First-principles data

Crystal & Symmetry & Theory & Result \\
\hline
Pd$_2$CuTe$_4$ & C2/m, no. 12 & r2SCAN & unscreened Drude plasma energy 5.12 eV; smallest eigenvalue of the unscreened plasma frequency tensor 4.84 eV; lowest volume plasmon energy E$_p$ 17.39 eV; plasmonic quality factor −ε$_1$/ε$_2$ at 633 nm 1.4; percentage of solar radiation absorbed by an opaque slab 27 %; visible transmittance T$_{vis}$ at a film thickness of 10 nm 35 % \\
NiZrHfAs & P2$_1$/m, no. 11 & r2SCAN & unscreened Drude plasma energy 2.90 eV; smallest eigenvalue of the unscreened plasma frequency tensor 1.83 eV; lowest volume plasmon energy E$_p$ 18.06 eV; percentage of solar radiation absorbed by an opaque slab 49 %; visible transmittance T$_{vis}$ at a film thickness of 10 nm 33 %; hyperbolic bandwidth 0.00 eV \\
SnIn$_2$ZnBa & I4mm, no. 107 & r2SCAN & unscreened Drude plasma energy 3.43 eV; smallest eigenvalue of the unscreened plasma frequency tensor 2.42 eV; lowest volume plasmon energy E$_p$ 11.02 eV; percentage of solar radiation absorbed by an opaque slab 39 %; visible transmittance T$_{vis}$ at a film thickness of 10 nm 16 %; hyperbolic bandwidth 0.00 eV \\
Sc4CSe2S & P2/m & r2SCAN & unscreened Drude plasma energy 3.11 eV; smallest eigenvalue of the unscreened plasma frequency tensor 2.50 eV; lowest volume plasmon energy E$_p$ 18.73 eV; percentage of solar radiation absorbed by an opaque slab 63 %; visible transmittance T$_{vis}$ at a film thickness of 10 nm 52 %; hyperbolic bandwidth 0.06 eV \\